DFT results

## monoclinic Pt₃CaSr₂Si₆ (C2/m)
r2SCAN results
mean distance from the Pt site to its 6 nearest neighbours: 2.474 Å